| Formula | Symmetry | Functional | Result |
|---|---|---|---|
| TaAgAu2 | P4/mmm | r2SCAN | N(E_F) including spin-orbit coupling 0.55 per eV per atom |
| fluorite-type americium dioxide | - | r2SCAN | N(E_F) including spin-orbit coupling 0.87 per eV per atom |
| monoclinic BaAuSb3 | P2_1/m, #11 | r2SCAN+rVV10 | N(E_F) including spin-orbit coupling 0.36 per eV per atom |
| monoclinic ZrTaSe4 | P2/m, #10 | r2SCAN+rVV10 | N(E_F) including spin-orbit coupling 0.36 per eV per atom |
| orthorhombic CuTiTaS4 | Imma, #74 | r2SCAN | N(E_F) including spin-orbit coupling 0.46 per eV per atom; E_coh with spin-orbit coupling 5.14 eV/atom |
| Ca3Y3Pt4 | Amm2 | r2SCAN | N(E_F) including spin-orbit coupling 0.54 per eV per atom; E_coh with spin-orbit coupling 4.90 eV/atom |
| orthorhombic V3Sn | Cmcm, #63 | r2SCAN | N(E_F) including spin-orbit coupling 0.77 per eV per atom |
| tetragonal plutonium tetraboride (PuB4) | P4/mbm, #127 | r2SCAN | N(E_F) including spin-orbit coupling 0.35 per eV per atom |
| tetragonal HfTi2Pd9 | P4/mmm, #123 | r2SCAN | N(E_F) including spin-orbit coupling 0.29 per eV per atom |
| orthorhombic Pd3PtAg4 | Immm, #71 | r2SCAN | N(E_F) including spin-orbit coupling 0.47 per eV per atom |
| CrRh5Ir2 | I4/mmm | r2SCAN | N(E_F) including spin-orbit coupling 0.94 per eV per atom; E_coh with spin-orbit coupling 5.40 eV/atom |
| tetragonal MnCoPt6 | P4/mmm, #123 | r2SCAN | N(E_F) including spin-orbit coupling 0.84 per eV per atom; E_coh with spin-orbit coupling 5.14 eV/atom |